Q: What does r2SCAN meta-GGA give for a cobalt-for-copper substitution (Co_{Cu}) in stannite Cu2ZnGeTe4 (1-in-8 replacement) (remark: doubtful: the moment doesn't fit the electron count, so bands are partly filled on this k-mesh)?
A: The total spin moment per cell is 2.371 μB and the largest single-site spin moment (m_max) is 2.155 μB.

Task: estimate the revTPSS result for a neutral indium-site vacancy (V_{In}) in hexagonal InAlS3 [P63/mmc] (30-atom simulation cell) (remark: doubtful: the moment doesn't fit the electron count, so bands are partly filled on this k-mesh).
Answer: total spin moment per cell 2.21 μB and largest single-site spin moment (m_max) 0.277 μB

Task: estimate the r²SCAN+D3(BJ) result for an indium-for-sulfur substitution (In_{S}) (site 3 of 3) in monoclinic hafnium trisulfide [P21/m] (1-in-24 replacement) (remark: doubtful).
Answer: total spin moment per cell 0.333 μB and largest single-site spin moment (m_max) 0.059 μB

Q: What does GGA-PBEsol give for a sodium-for-iron substitution (Na_{Fe}) (8-fold site) in triclinic Fe3Al2Si3 [P-1] (1-in-18 replacement)?
A: The total spin moment per cell is 0.999 μB and the largest single-site spin moment (m_max) is 0.427 μB.

Task: estimate the r2SCAN meta-GGA result for a substitutional manganese atom (Mn_{Ge}) in hexagonal-diamond germanium (1-in-48 replacement) (remark: doubtful: the moment doesn't fit the electron count, so bands are partly filled on this k-mesh).
Answer: total spin moment per cell 3.5 μB and largest single-site spin moment (m_max) 3.552 μB

Q: What does r²SCAN+D4 give for an indium-for-magnesium substitution (In_{Mg}) (site 1 of 3) in rhombohedral magnesium telluride [R3m] (1-in-21 replacement)?
A: The total spin moment per cell is 1 μB and the largest single-site spin moment (m_max) is 0.251 μB.

Task: estimate the GGA-PBEsol result for Cu substituting for Zn in Ag2ZnSiS4 [Pc] (1 in 4) (remark: doubtful: the moment doesn't fit the electron count, so bands are partly filled on this k-mesh).
Answer: total spin moment per cell 0.618 μB and largest single-site spin moment (m_max) 0.138 μB

Q: What does GGA-PBEsol give for a vanadium-for-titanium substitution in rhombohedral calcium hexafluorotitanate [R-3] (1-in-4 replacement) (remark: doubtful)?
A: The total spin moment per cell is 1 μB.

Task: estimate the GGA-PBEsol result for an indium-for-cobalt substitution (In_{Co}) in defect chalcopyrite cobalt thiogallate (dopant: In, 12.5%).
Answer: total spin moment per cell 20 μB and largest single-site spin moment (m_max) 2.061 μB

Task: estimate the WC result for a chlorine-for-nitrogen substitution (Cl_{N}) in zinc-blende gallium nitride (1-in-16 replacement) (remark: doubtful).
Answer: total spin moment per cell 0.311 μB and largest single-site spin moment (m_max) 0.010 μB

Task: estimate the GGA-PBEsol result for an indium-for-titanium substitution (In_{Ti}) in tetragonal Rb2Cu2TiS4 [P42/mcm] (1-in-4 replacement) (remark: doubtful).
Answer: total spin moment per cell 0.405 μB and largest single-site spin moment (m_max) 0.044 μB

Q: What does GGA-PBEsol give for neutral interstitial fluorine (F_{i}) in double perovskite Ca2FeOsO6 (40-atom simulation cell) (remark: doubtful)?
A: The total spin moment per cell is 9 μB and the largest single-site spin moment (m_max) is 3.549 μB.